First-principles data

[r2SCAN] Ba-Cd-Al compound Ba2CdAl7 in #115: barium 5p occupation number per atom = 5.9, barycentre of the filled part of the Ba 5p band referenced to the Fermi energy = -13.54 eV, cadmium 4d occupation number per atom = 9.9, barycentre of the filled part of the Cd 4d band referenced to the Fermi energy = -9.20 eV, aluminum 3p occupation number per atom = 2.5, barycentre of the filled part of the Al 3p band referenced to the Fermi energy = -2.71 eV
[r2SCAN] potassium sodium tin fluoride (KNaSnF6) in #33: fluorine 2p occupation number per atom = 5.7, barycentre of the filled part of the F 2p band referenced to the valence band edge E_v = -0.92 eV
[r2SCAN] Sr2CaPd4As3 in P-4m2: palladium 4d occupation number per atom = 9.4, barycentre of the filled part of the Pd 4d band referenced to the Fermi energy = -3.13 eV, arsenic 4s occupation number per atom = 1.7, barycentre of the filled part of the As 4s band referenced to the Fermi energy = -11.28 eV, arsenic 4p occupation number per atom = 4.1, barycentre of the filled part of the As 4p band referenced to the Fermi energy = -3.25 eV
[r2SCAN] La-Sc-Au compound LaScAu2 in #123: gold 5d occupation number per atom = 9.6, barycentre of the filled part of the Au 5d band referenced to the Fermi energy = -5.01 eV
[r2SCAN] nickel platinum germanide (Ni2Pt6Ge) in #12: nickel 3d occupation number per atom = 8.7, barycentre of the filled part of the Ni 3d band referenced to the Fermi energy = -2.11 eV, platinum 5d occupation number per atom = 9.0, barycentre of the filled part of the Pt 5d band referenced to the Fermi energy = -3.66 eV, germanium 4s occupation number per atom = 1.4, barycentre of the filled part of the Ge 4s band referenced to the Fermi energy = -10.04 eV
[r2SCAN] yttrium cobalt gallium carbide (Y2CoGaC) in #123: yttrium 4d occupation number per atom = 2.0, barycentre of the filled part of the Y 4d band referenced to the Fermi energy = -2.66 eV, cobalt 3d occupation number per atom = 7.6, barycentre of the filled part of the Co 3d band referenced to the Fermi energy = -2.89 eV, gallium 4s occupation number per atom = 1.2, barycentre of the filled part of the Ga 4s band referenced to the Fermi energy = -6.47 eV
[r²SCAN+rVV10] Tl3ScSb2Se6 in C2/m: antimony 5p occupation number per atom = 2.4, selenium 4p occupation number per atom = 4.6, barycentre of the filled part of the Se 4p band referenced to the valence band edge E_v = -2.69 eV
[r2SCAN] Nb-Co-Ru compound NbCoRu in #12: niobium 4d occupation number per atom = 4.2, barycentre of the filled part of the Nb 4d band referenced to the Fermi energy = -2.96 eV, cobalt 3d occupation number per atom = 7.7, barycentre of the filled part of the Co 3d band referenced to the Fermi energy = -2.27 eV, ruthenium 4d occupation number per atom = 7.3, barycentre of the filled part of the Ru 4d band referenced to the Fermi energy = -2.89 eV
[r2SCAN] strontium manganese nitride (Sr4MnN4) in #2: manganese 3d occupation number per atom = 5.1, barycentre of the filled part of the Mn 3d band referenced to the valence band edge E_v = -3.77 eV, nitrogen 2p occupation number per atom = 4.5, barycentre of the filled part of the N 2p band referenced to the valence band edge E_v = -2.90 eV
[r2SCAN] Ba3 Cl2 O5 Re1 in #63: chlorine 3p occupation number per atom = 5.7, barycentre of the filled part of the Cl 3p band referenced to the valence band edge E_v = -4.39 eV
[r2SCAN] Ca-Rh-Zn compound Ca2Rh2Zn in #15: rhodium 4d occupation number per atom = 8.9, barycentre of the filled part of the Rh 4d band referenced to the Fermi energy = -1.77 eV, zinc 3d occupation number per atom = 10, barycentre of the filled part of the Zn 3d band referenced to the Fermi energy = -6.90 eV
[r2SCAN] lanthanum platinum phosphide (LaPt4P6) in #15: lanthanum 5d occupation number per atom = 2.0, barycentre of the filled part of the La 5d band referenced to the Fermi energy = -4.64 eV, lanthanum 4f occupation number per atom = 0.3, barycentre of the filled part of the La 4f band referenced to the Fermi energy = -3.89 eV, platinum 5d occupation number per atom = 8.7, barycentre of the filled part of the Pt 5d band referenced to the Fermi energy = -5.04 eV
[r2SCAN] Ag-Ga-Sn compound Ag6Ga8Sn in #148: silver 4d occupation number per atom = 9.8, barycentre of the filled part of the Ag 4d band referenced to the Fermi energy = -5.22 eV, gallium 4s occupation number per atom = 1.2, barycentre of the filled part of the Ga 4s band referenced to the Fermi energy = -6.23 eV, gallium 4p occupation number per atom = 2.2, barycentre of the filled part of the Ga 4p band referenced to the Fermi energy = -4.05 eV
[r²SCAN+rVV10] LiPbLaSe3 in P21/m: selenium 4p occupation number per atom = 4.8, barycentre of the filled part of the Se 4p band referenced to the valence band edge E_v = -1.92 eV
[r2SCAN] SrAgAsO4 in Cmcm: oxygen 2p occupation number per atom = 5.1, barycentre of the filled part of the O 2p band referenced to the valence band edge E_v = -3.08 eV
[r2SCAN] nickel rhodium sulfide (Ni2RhS4) in #2: nickel 3d occupation number per atom = 8.6, barycentre of the filled part of the Ni 3d band referenced to the Fermi energy = -2.47 eV, rhodium 4d occupation number per atom = 7.9, barycentre of the filled part of the Rh 4d band referenced to the Fermi energy = -3.22 eV, sulfur 3p occupation number per atom = 4.5, barycentre of the filled part of the S 3p band referenced to the Fermi energy = -4.46 eV